First-principles data

With LAK on r²SCAN geometries, we obtain for an O atom (of a hydroxyl; neighbours In at 2.22 Å (which has 6 O), In at 2.24 Å (7 O), In at 2.35 Å (6 O); H at 0.984 Å; 0.98 Å from the defect) at interstitial H (charge +1; as a hydroxyl; nearest metals Ga at 2.4 Å, In at 2.6 Å, In at 2.7 Å, In at 2.9 Å and Ga at 3.1 Å) in amorphous indium gallium oxide with an atomic In:Ga ratio of 1:2 (remark: such values missed their lab check; a learned potential made the glass) a quadrupole coupling C_Q of ¹⁷O of -5.67 MHz and a field-gradient asymmetry η of 0.49.
Calculations on an O atom (bonded to 2 Ga and 1 Zn; 1.90 Å from the defect) at interstitial H (charge +1; as a hydroxyl; nearest metals Zn at 2.4 Å, Zn at 2.4 Å, Zn at 2.6 Å, Ga at 2.7 Å and Zn at 2.7 Å) in amorphous gallium zinc oxide with an atomic Ga:Zn ratio of 1:1 with HSE06 on r²SCAN geometries (remark: such values missed their lab check; a learned potential made the glass; includes a lasting rearrangement of the glass) yield a quadrupole coupling C_Q of ¹⁷O of 4.96 MHz.
Calculations on an O atom (bonded to 2 Ga and 1 Zn; to 2 Ga and 2 Zn without the defect; 2.79 Å from the defect) at an O vacancy holding two H (charge 0; as two H on metals; the missing O was bonded to 2 Ga and 1 Zn; nearest metals Ga at 1.8 Å, Zn at 2.0 Å, Ga at 2.8 Å, Zn at 3.2 Å and Zn at 3.3 Å) in amorphous gallium zinc oxide with an atomic Ga:Zn ratio of 1:5 with LAK on r²SCAN geometries (remark: such values missed their lab check; a learned potential made the glass; includes a lasting rearrangement of the glass; the sign means little, as η is near 1) yield a quadrupole coupling C_Q of ¹⁷O of -4.92 MHz.
Calculations on an O atom (bonded to 4 In; 2.59 Å from the defect) at an O vacancy holding two H (charge +2; as one H on metal and a hydroxyl; the missing O was bonded to 3 In and 1 Zn; nearest metals In at 2.1 Å, In at 2.1 Å, In at 2.6 Å, Zn at 2.9 Å and In at 3.2 Å) in amorphous indium zinc oxide with an atomic In:Zn ratio of 2:1 with DFT-r2SCAN (remark: such values missed their lab check; a learned potential made the glass) yield a quadrupole coupling C_Q of ¹⁷O of -1.99 MHz and a field-gradient asymmetry η of 0.77.
Calculations on an O atom (bonded to 2 In and 2 Zn; 2.52 Å from the defect) at an O vacancy holding one H (charge -1; as H on metal; the missing O was bonded to 1 In, 1 Ga and 2 Zn; nearest metals Ga at 1.8 Å, Zn at 2.1 Å, In at 2.4 Å, Zn at 2.7 Å and Ga at 3.2 Å) in amorphous In-Ga-Zn oxide (In:Ga:Zn = 3:2:1) with DFT-r2SCAN (remark: such values missed their lab check; a learned potential made the glass; it may ionize in a larger cell; metals trap two of the electrons, and in HSE06 such forms are almost never as stable as charge +1) yield a quadrupole coupling C_Q of ¹⁷O of 1.74 MHz and a field-gradient asymmetry η of 0.33.
Calculations on an O atom (bonded to 3 Ga at 1.88 to 1.90 Å) in amorphous gallium zinc oxide with an atomic Ga:Zn ratio of 5:1 (defect-free, quenched sample 3) with LAK on r²SCAN geometries (remark: such values missed their lab check; a learned potential made the glass) yield a quadrupole coupling C_Q of ¹⁷O of 5.09 MHz.
Calculations on an O atom (bonded to 4 In at 2.17 to 2.24 Å) in amorphous In-Ga oxide (In:Ga = 2:1) (defect-free, quenched sample 3) with LAK on r²SCAN geometries (remark: such values missed their lab check; a learned potential made the glass) yield a quadrupole coupling C_Q of ¹⁷O of -2.81 MHz.
With HSE06 on r²SCAN geometries, we obtain for an O atom (bonded to 2 In and 1 Ga; 3.62 Å from the defect) at an O vacancy holding one H (charge -1; as H on metal; the missing O was bonded to 2 In and 1 Ga; nearest metals Ga at 1.5 Å, In at 1.8 Å, In at 2.3 Å, Ga at 3.0 Å and Ga at 3.3 Å) in amorphous In-Ga oxide (In:Ga = 1:1) (remark: such values missed their lab check; a learned potential made the glass; it may ionize in a larger cell; metals trap two of the electrons, and in HSE06 such forms are almost never as stable as charge +1) a quadrupole coupling C_Q of ¹⁷O of 4.19 MHz.
With HSE06 on r²SCAN geometries, we obtain for an O atom (bonded to 1 Ga and 3 Zn; 3.04 Å from the defect) at interstitial H (charge -1; as a hydroxyl; nearest metals Zn at 2.5 Å, Ga at 2.5 Å, Zn at 2.5 Å, Ga at 2.7 Å and Zn at 3.0 Å) in amorphous InGaZnO_x (In/Ga/Zn molar ratio 1/3/6) (remark: such values missed their lab check; a learned potential made the glass; metals trap two of the electrons, and in HSE06 such forms are almost never as stable as charge +1; includes a lasting rearrangement of the glass) a quadrupole coupling C_Q of ¹⁷O of -1.71 MHz.
With LAK on r²SCAN geometries, we obtain for an O atom (bonded to 1 In and 3 Zn; 2.40 Å from the defect) at an O vacancy (charge 0; the missing O was bonded to 2 In and 2 Zn; nearest metals Zn at 1.5 Å, Zn at 1.6 Å, In at 2.3 Å, In at 2.6 Å and Zn at 2.9 Å) in amorphous indium zinc oxide with an atomic In:Zn ratio of 1:2 (remark: such values missed their lab check; a learned potential made the glass) a quadrupole coupling C_Q of ¹⁷O of 1.59 MHz.
With r²SCAN with semicore states, we obtain for an O atom (bonded to 4 Ga at 1.87 to 2.14 Å) in amorphous InGaZnO_x (In/Ga/Zn molar ratio 2/3/1) (defect-free, quenched sample 3) (remark: such values missed their lab check; a learned potential made the glass) a quadrupole coupling C_Q of ¹⁷O of 2.68 MHz.
With r²SCAN with semicore states, we obtain for an O atom (bonded to 4 In at 2.09 to 2.29 Å) in amorphous InGaZnO_x (In/Ga/Zn molar ratio 3/1/1) (defect-free, quenched sample 8) (remark: such values missed their lab check; a learned potential made the glass) a quadrupole coupling C_Q of ¹⁷O of 3.10 MHz.
With HSE06 on r²SCAN geometries, we obtain for an O atom (bonded to 1 In and 2 Ga; 2.98 Å from the defect) at interstitial H (charge -1; as H on metal; nearest metals Ga at 1.8 Å, In at 1.9 Å, Ga at 2.2 Å, Ga at 3.2 Å and Ga at 3.3 Å) in amorphous InGaZnO_x (In/Ga/Zn molar ratio 1/4/1) (remark: such values missed their lab check; a learned potential made the glass; usually not the lowest form at this charge; includes a lasting rearrangement of the glass) a quadrupole coupling C_Q of ¹⁷O of -6.05 MHz.
With HSE06 on r²SCAN geometries, we obtain for an O atom (bonded to 3 Ga; 1.93 Å from the defect) at an O vacancy (charge 0; the missing O was bonded to 2 In and 2 Ga; nearest metals Ga at 1.0 Å, Ga at 2.2 Å, In at 2.2 Å, In at 2.8 Å and Ga at 3.2 Å) in amorphous indium gallium oxide with an atomic In:Ga ratio of 1:5 (remark: such values missed their lab check; a learned potential made the glass) a quadrupole coupling C_Q of ¹⁷O of 5.86 MHz.
Calculations on an O atom (bonded to 2 In and 2 Zn; 3.61 Å from the defect) at an O vacancy holding one H (charge -1; as H on metal; the missing O was bonded to 2 In and 1 Zn; nearest metals In at 1.7 Å, Zn at 1.8 Å, In at 2.6 Å, Zn at 2.8 Å and In at 3.0 Å) in amorphous indium zinc oxide with an atomic In:Zn ratio of 1:5 with HSE06 on r²SCAN geometries (remark: such values missed their lab check; a learned potential made the glass; it may ionize in a larger cell; metals trap two of the electrons, and in HSE06 such forms are almost never as stable as charge +1; the sign means little, as η is near 1) yield a quadrupole coupling C_Q of ¹⁷O of -3.56 MHz.
With LAK on r²SCAN geometries, we obtain for an O atom (bonded to 1 Ga and 2 Zn at 1.85 to 1.91 Å) in amorphous gallium zinc oxide with an atomic Ga:Zn ratio of 1:2 (defect-free, quenched sample 4) (remark: such values missed their lab check; a learned potential made the glass) a quadrupole coupling C_Q of ¹⁷O of 4.56 MHz.
With HSE06 on r²SCAN geometries, we obtain for an O atom (bonded to 1 Ga and 2 Zn; 2.88 Å from the defect) at an O vacancy holding two H (charge 0; as two H on metals; the missing O was bonded to 1 In and 3 Zn; nearest metals Zn at 1.8 Å, In at 1.9 Å, Zn at 2.0 Å, Zn at 3.2 Å and Zn at 3.2 Å) in a-InGaZnO$_{4}$ at a low density of 4.75 g/cm³ (remark: such values missed their lab check; a learned potential made the glass; includes a lasting rearrangement of the glass) a quadrupole coupling C_Q of ¹⁷O of 5.31 MHz.
With DFT-r2SCAN, we obtain for an O atom (bonded to 3 In; 3.33 Å from the defect) at two interstitial H from a split H2 (charge 0; as one H on metal and a hydroxyl; the metals nearest to either H are In at 1.7 Å, Zn at 2.5 Å, Ga at 2.6 Å, In at 2.6 Å and Ga at 3.0 Å) in amorphous InGaZnO_x (In/Ga/Zn molar ratio 2/1/1) (remark: such values missed their lab check; a learned potential made the glass; the structure isn't a minimum in HSE06) a quadrupole coupling C_Q of ¹⁷O of 5.16 MHz and a field-gradient asymmetry η of 0.34.
Calculations on an O atom (bonded to 1 In, 2 Ga and 1 Zn; 3.58 Å from the defect) at interstitial H (charge -1; as a hydroxyl; nearest metals In at 2.5 Å, Zn at 2.6 Å, In at 2.7 Å, In at 2.7 Å and Zn at 2.8 Å) in amorphous InGaZnO_x (In/Ga/Zn molar ratio 1/2/1) with HSE06 on r²SCAN geometries (remark: such values missed their lab check; a learned potential made the glass; it may ionize in a larger cell; metals trap two of the electrons, and in HSE06 such forms are almost never as stable as charge +1; includes a lasting rearrangement of the glass) yield a quadrupole coupling C_Q of ¹⁷O of 2.95 MHz.
Calculations on an O atom (bonded to 3 In and 1 Ga; 3.65 Å from the defect) at an O vacancy with one H 3.7 Å away (charge -1; as H on metal; the missing O was bonded to 4 In; the metals nearest to the vacant site are Ga at 1.7 Å, In at 1.7 Å, In at 1.8 Å, In at 3.2 Å and Zn at 3.6 Å) in amorphous In-Ga-Zn oxide (In:Ga:Zn = 4:1:1) with LAK on r²SCAN geometries (remark: such values missed their lab check; a learned potential made the glass; it may ionize in a larger cell; metals trap two of the electrons, and in HSE06 such forms are almost never as stable as charge +1) yield a quadrupole coupling C_Q of ¹⁷O of 2.37 MHz.
Calculations on an O atom (neighbours Ga at 1.87 Å (which has 4 O), Zn at 2.01 Å (5 O), In at 2.16 Å (5 O); 2.61 Å from the defect) at interstitial H (charge -1; as H on metal; nearest metals Zn at 1.6 Å, Ga at 1.8 Å, In at 2.8 Å, In at 3.1 Å and In at 3.3 Å) in amorphous InGaZnO_x (In/Ga/Zn molar ratio 2/1/2) with LAK on r²SCAN geometries (remark: such values missed their lab check; a learned potential made the glass; usually not the lowest form at this charge) yield a quadrupole coupling C_Q of ¹⁷O of -4.20 MHz and a field-gradient asymmetry η of 0.87.
Calculations on an O atom (bonded to 2 Ga and 1 Zn; 3.78 Å from the defect) at interstitial H (charge -1; as H on metal; nearest metals Ga at 1.5 Å, Ga at 3.3 Å, Zn at 3.3 Å, Ga at 3.3 Å and Ga at 3.4 Å) in amorphous gallium zinc oxide with an atomic Ga:Zn ratio of 2:1 with LAK on r²SCAN geometries (remark: such values missed their lab check; a learned potential made the glass; usually not the lowest form at this charge; includes a lasting rearrangement of the glass) yield a quadrupole coupling C_Q of ¹⁷O of 4.19 MHz.
Calculations on an O atom (bonded to 4 In; 3.40 Å from the defect) at an O vacancy (charge +2; the missing O was bonded to 4 In; nearest metals In at 2.4 Å, In at 2.4 Å, In at 2.4 Å, In at 2.5 Å and In at 3.1 Å) in In$_{2}$O$_{3}$ in the amorphous phase with DFT-r2SCAN (remark: such values missed their lab check; a learned potential made the glass) yield a quadrupole coupling C_Q of ¹⁷O of -1.32 MHz and a field-gradient asymmetry η of 0.19.
Calculations on an O atom (bonded to 4 Zn; 3.76 Å from the defect) at an O vacancy holding one H (charge -1; as H on metal; the missing O was bonded to 1 In and 3 Zn; nearest metals In at 1.7 Å, Zn at 1.9 Å, Zn at 2.0 Å, Zn at 2.2 Å and Zn at 3.1 Å) in amorphous indium zinc oxide with an atomic In:Zn ratio of 1:3 with HSE06 on r²SCAN geometries (remark: such values missed their lab check; a learned potential made the glass; it may ionize in a larger cell; metals trap two of the electrons, and in HSE06 such forms are almost never as stable as charge +1) yield a quadrupole coupling C_Q of ¹⁷O of 3.91 MHz.